Simulation summary

According to revTPSS, Zr7AlN2 [Fm-3m] has a DOS within ~0.2 eV of EF of 0.876 states/eV per atom.
At the EAM (force field) level, CoNi4Cu3 [P2/m] (under biaxial strain of +2% in the (001) plane) shows a strain energy per atom of 8.706 meV per atom and an average in-plane stress (tensile positive) of 5.689 GPa.